C4N5S3 [P-1], external pressure of 2 GPa
functional: r2SCAN+D3(BJ)
maximum first-shell S–neighbour separation r_max: 1.720 angstrom
ΔV/V_0: -8.612 %

chalcopyrite zinc silicon phosphide [I-42d], +0.8% (001) biaxial strain
functional: hybrid DFT (HSE06)
calculated bandgap: 1.92 eV
experimental value: unstrained ZnSiP2 (I-42d): band gap 2.2 eV (approximate value)